Pb4SnS5 in C2/m, neutral copper in an interstitial position (Cu_i), 30-atom supercell, referenced to the pure elements
functional: LDA
remark: doubtful: it includes the strain energy of another functional's geometry
energy of formation: 1.06 eV

CrC in Cmcm
functional: r2SCAN
electronic density of states near the Fermi level (within about 0.4 eV): 0.547 states/eV per atom

ordered Al0.5Ga1.5Ge2O7 in P1
functional: r2SCAN
average distance from Ga to its 5 nearest neighbors: 1.922 angstrom

Y2IrNi in Amm2
functional: PBEsol
electronic density of states near the Fermi level (within about 0.2 eV): 0.669 states/eV per atom
Fermi-surface average of v_F: 3.771 10⁵ m/s
G_VRH: 34.01 GPa
Young's modulus E in the Hill approximation: 91.67 GPa
ν (Hill average): 0.348
isotropic aggregate V_P: 4.067 km/s

Sr2Pd4ZnSi3 in P-4m2, Bi substituting for Si (4-fold site), 1 in 12
functional: rev-vdW-DF2
remark: doubtful: it includes the strain energy of another functional's geometry
substitutional energy: 0.32 eV

DyTi2Ga4 in I4/mmm, neutral titanium-site vacancy (VTi), 28 atoms per supercell
functional: MGGAC
electronic density of states near the Fermi level (within about 0.4 eV): 0.835 states/eV per atom
spin polarization P close to the Fermi level: -31.07 %
maximum site-projected spin moment: 4.823 Bohr magnetons

Zr2VCN2 in Imm2
functional: MACE-MPA-0 (machine-learned potential)
V/N: 11.4 Å^3/atom

YAu6Al in C2/m
functional: PBEsol
minimum distance between any two atoms: 2.620 angstrom

MgGd3O in R-3m, manganese substituting for magnesium (MnMg), site fraction 1/6
functional: PBEsol
substitutional energy: 1.24 eV

ordered In0.5Al0.5N in Pna2_1, (010) surface, 6.6 Å slab
functional: PBEsol
conduction band minimum below the vacuum level: 4.30 eV

Ti3Si2 in P4/mbm, manganese substituting for titanium (MnTi) (4-fold site), site fraction 1/18
functional: r2SCAN
electronic density of states near the Fermi level (within about 0.4 eV): 0.711 states/eV per atom
spin polarization P close to the Fermi level: 2.33 %
net μ_spin per cell: 2.124 Bohr magnetons
maximum site-projected spin moment: 3.597 Bohr magnetons

Ni2Al3 in I4/mmm
functional: OFR2
electronic density of states near the Fermi level (within about 0.4 eV): 0.272 states/eV per atom

Hf2ZrS4Se2 in C2, two-dimensional (2D) nanosheet, 3-layer
functional: HSE06+D3
mean NN distance: 2.560 angstrom
out-of-plane distance between the outermost atoms: 15.48 angstrom
average interlayer spacing: 6.133 angstrom

Ag3Al2GaS6 in P31m
functional: vdW-DF3-opt2
ΔE_f: -0.71 eV/atom

Ba2CoReO6 in Fm-3m, neutral cobalt-site vacancy (VCo), 40-atom supercell, referenced to the pure elements
functional: PBEsol
remark: not the ground state
energy of formation: 0.00 eV

yttrium disilicide in P6/mmm
functional: PBEsol
calculated bandgap energy: 0.00 eV
experiment: YSi2 (phase not stated): band gap 0 eV (metallic, no gap)

ordered W0.5Mo0.5Ge0.5Si1.5 in Cmcm
functional: MACE-MPA-0 (machine-learned potential)
ΔE_f: -0.32 eV/atom

calcium silicon nitride in Pna2_1, sulfur substituting for nitrogen (SN) (site 2 of 2), site fraction 1/16
functional: r2SCAN
a: 5.509 angstrom
unit-cell parameter b: 7.194 angstrom
c: 5.257 angstrom
average distance from the impurity site to the 2 nearest atoms: 2.229 angstrom
change in average atomic volume: 5.087 %

Ti2Co3Al2 in R3m
functional: PBEsol
remark: doubtful: two programs disagree under PBEsol
spin polarization P close to the Fermi level: -17.81 %

ordered Cd0.2Zn0.8S0.6Se0.4 in I-4m2, (100) surface, 3.9 Å slab
functional: PBEsol
E_surf: 0.36 J/m^2

ordered Mg0.5Cd0.25Hg0.25Se in P3m1, (11-20) surface, 6.4 Å slab
functional: HSE06
calculated minimum direct band gap: 2.662 eV

PdCrO4 in I4_1md, vanadium substituting for chromium, site fraction 1/4
functional: HSE06
substitutional energy: -2.19 eV

calcium peroxide in C2/c, (010) surface, 3.5 Å slab
functional: PBEsol
E_surf: 0.97 J/m^2

PdAu2Ag5 in Pbam, Ni substituting for Ag (site 1 of 3), 5% Ni
functional: vdW-DF3-opt1
electronic density of states near the Fermi level (within about 0.4 eV): 0.354 states/eV per atom

PdPtSn in P-62m, Zn substituting for Sn (next to 6 Pd and 3 Pt), 1 in 9
functional: SevenNet-l3i5 (machine-learned potential)
remark: doubtful: it relaxed to a cell whose proportions differ from the given one's by over 8%
substitutional energy: 0.16 eV

Fe2Pd8Ag, thin (100)-oriented layer, thickness: approx. 13 Å, indexing: ordered cell, substitution: Ni for outermost Fe
functional: PBEsol
mean NN distance: 2.580 angstrom
out-of-plane distance between the outermost atoms: 11.96 angstrom
substituent–host nearest-neighbor distance in the film: 2.429 angstrom

PbZnTe2, neutral zinc-site vacancy (VZn) in a sheet, 36 atoms per supercell
functional: HSE06
remark: doubtful
conduction band minimum below the vacuum level: 5.75 eV

strontium orthostannate in Cmce, (110) surface, 7.8 Å slab
functional: r2SCAN
IP: 5.14 eV

VP2S6 in R3
functional: rVV10
ΔE_f: -0.49 eV/atom

YbCr2Si2 in I4/mmm, (100) surface, 7.4 Å slab
functional: mBEEF
remark: doubtful: it includes the strain energy of another functional's geometry
E_surf: 1.20 J/m^2

SnGeTe2 in Pm, Al substituting for Ge (site 2 of 2), 1 in 8
functional: r2SCAN
a: 4.541 angstrom
unit-cell parameter b: 4.319 angstrom
c: 12.50 angstrom
average distance from the impurity site to the 6 nearest atoms: 3.001 angstrom
change in average atomic volume: -1.174 %

tin dioxide in Fd-3m, (001) surface, 4.5 Å slab
functional: HSE06@PBE
calculated bandgap energy: 2.83 eV
experiment: bulk SnO2 (tetragonal, P42/mnm): band gap 3.6 eV